| formula | space group | method | magnetocrystalline anisotropy K [MJ/m³] | magnetocrystalline anisotropy energy [meV per magnetic atom] |
|---|---|---|---|---|
| V6Cr5Ir | Immm | r²SCAN + spin-orbit coupling | 0.033 | 0.0029 |